Simulation summary

We ran PBEsol on a substitutional lead impurity at the aluminum site (Pb_Al) (site 4 of 4) in Al8Mo3 (C2/m, monoclinic) (1 of 24 replaced) and found that its density of electronic states g(E) within roughly 0.4 eV on either side of the Fermi level is 0.221 states/eV per atom.
When a neutral vacancy on the carbon sublattice (V_C) in Y4SnC2Bi (P-6m2, hexagonal) (supercell of 32 atoms) is calculated with r2SCAN, the density of electronic states g(E) within roughly 0.4 eV on either side of the Fermi level is 0.381 states/eV per atom.
When Ti6PdIn (Pm-3) is calculated with HSE06, the density of electronic states g(E) within roughly 0.4 eV on either side of the Fermi level is 0.710 states/eV per atom.
We ran r2SCAN+SOC on Al4Ni2PtRu (P4/mmm, tetragonal) and found that its density of electronic states g(E) within roughly 0.4 eV on either side of the Fermi level is 0.366 states/eV per atom.
We ran LDA on a substitutional iodine impurity at the tellurium site (I_Te) (5-fold site) in Sc4Te4Se (C2/m, monoclinic) (1 of 12 replaced) and found that its density of electronic states g(E) within roughly 0.4 eV on either side of the Fermi level is 0.498 states/eV per atom.
We ran HISS on Pd3Ir (I4/mmm, tetragonal) and found that its density of electronic states g(E) within roughly 0.4 eV on either side of the Fermi level is 0.775 states/eV per atom.
We ran HISS on a neutral vacancy on the titanium sublattice (V_Ti) (site 2 of 3) in PtTi3Si4 (Pm, monoclinic) (supercell of 32 atoms) and found that its density of electronic states g(E) within roughly 0.4 eV on either side of the Fermi level is 0.364 states/eV per atom.
When a neutral vacancy on the copper sublattice (V_Cu) in InCu2O4 (I4_1/a, tetragonal) (supercell of 28 atoms) is calculated with BEEF-vdW, the density of electronic states g(E) within roughly 0.4 eV on either side of the Fermi level is 0.260 states/eV per atom, the spin polarization around the Fermi energy is 8.92 %, the M_tot per cell is 0.565 μB and the maximum site-projected spin moment is 0.169 μB.